Calculations on MoCu5 (space group P-62m) with DFT-PBEsol yield a volumetric mass density of 9.513 g/cc, a mean nearest-neighbor separation of 2.550 Å, an a of 4.436 Å, a c-axis length of 4.237 Å and an average distance from the Cu site to its 12 nearest neighbors of 2.571 Å.

With DFT-PBEsol, we obtain for NpPd₂Si₂ (space group #139) (remark: not the ground state) a volumetric mass density of 10.18 g/cc, a mean nearest-neighbor separation of 2.516 Å, an a of 4.015 Å, a c-axis length of 10.24 Å and an average distance from the Pd site to its 4 nearest neighbors of 2.452 Å.

With DFT-PBEsol, we obtain for Fe7Re6 (space group R-3m) a volumetric mass density of 16.05 g/cc, a mean nearest-neighbor separation of 2.430 Å, an a of 4.622 Å, a c-axis length of 25.30 Å and a first-shell ⟨d⟩ at the Re site of 2.738 Å.

With r2SCAN+D3(BJ), we obtain for Nb2Sn3Te10 (space group C2/m) a volumetric mass density of 6.571 g/cc, a mean nearest-neighbor separation of 2.844 Å, an a of 37.11 Å, a b of 3.829 Å, a c-axis length of 6.471 Å and a cell angle beta (conventional cell) of 92.44 deg.

With DFT-r2SCAN, we obtain for Cu₃SbS₄ (space group #215) (-3% (110) biaxial strain) a volumetric mass density of 4.457 g/cc, a mean nearest-neighbor separation of 2.389 Å and a relative change in the (110) interplanar spacing of 1.594 %. Experiment gives unstrained Cu3SbS4 (famatinite, I-42m) a density of 4.57 g/cm³.

Calculations on LiAgHgSnS3Te (space group Cm) with DFT-r2SCAN yield a volumetric mass density of 5.220 g/cc, a mean nearest-neighbor separation of 2.468 Å, an a of 11.90 Å, a b of 8.487 Å, a c-axis length of 8.286 Å and a cell angle beta (conventional cell) of 90.33 deg.

Calculations on C16H16N2Te4 (space group P-1) with r2SCAN+D3(BJ) yield a volumetric mass density of 2.644 g/cc, a mean nearest-neighbor separation of 1.238 Å, an a of 7.166 Å, a b of 7.794 Å, a c-axis length of 9.647 Å and a first-shell ⟨d⟩ at the Te site of 2.083 Å.

With r2SCAN+D3(BJ), we obtain for HfTaSnS₆ (space group #156) a volumetric mass density of 5.766 g/cc, a mean nearest-neighbor separation of 2.520 Å, an a of 3.551 Å, a c-axis length of 17.69 Å and an average distance from the S site to its 3 nearest neighbors of 2.521 Å.